DFT results

We ran LDA on neutral N in an interstitial position in MgPd₂Zn (#139) (32-site supercell) and found that its density of states within about 0.4 eV of the Fermi level is 0.255 states/eV per atom.